Computed values

According to PBE, CdSiO$_{3}$ (cadmium metasilicate) (Cm) has a ρ of 5.007 g cm⁻³, an average nearest-neighbour interatomic distance of 1.812 angstrom, an a of 13.52 angstrom, a lattice parameter b of 2.807 angstrom, a c of 6.844 angstrom and a cell angle beta (conventional cell) of 105.7 °. As measured, CdSiO3 (rhombic) has a density of 4.93 g/cm³.